Simulation summary

| Crystal | Space group | Case | Method | Surface energy [J/m2] |
|---|---|---|---|---|
| Zn3CaO4(010) surface | Cm | - | r2SCAN meta-GGA | 0.8 |
| La3O3Se | R-3 | (10-11) surface | r2SCAN meta-GGA | 0.8 |
| CaSrSi3(111) surface | Cmcm | - | r2SCAN meta-GGA | 0.6 |
| half-Heusler SnPdTi(210) surface | - | - | r2SCAN meta-GGA | 1.7 |
| Ti3AsN(130) surface | Cmcm | - | r2SCAN meta-GGA | 1.4 |
| HfAs(010) surface | Cmcm | - | r2SCAN meta-GGA | 1.2 |
| Bi2La4S9(201) surface | Pnma | - | r2SCAN+rVV10 | 0.8 |
| orthorhombic GaLuO3(121) surface | - | - | r2SCAN meta-GGA | 1.5 |
| Cu8GeS6 | Pmn21 | (110) surface | r2SCAN meta-GGA | 0.3 |
| potassium tungstate(11-1) surface | C2/m | - | r2SCAN+rVV10 | 0.4 |
| Al4ZnBa3(010) surface | Pmmn | - | r2SCAN meta-GGA | 0.5 |
| Y3CuSiS7 | P63 | (30-31) surface | r2SCAN meta-GGA | 0.8 |
| Pt5Sc6(001) surface | I4/mmm | - | r2SCAN+rVV10 | 1.3 |
| Pb2GeTeSe2(10-11) surface | P3m1 | - | r2SCAN+rVV10 | 0.4 |
| La3NiPt | R3 | (01-15) surface, no spin | r2SCAN meta-GGA | 0.8 |
| Y4C5(201) surface | Pbam | - | r2SCAN meta-GGA | 1.0 |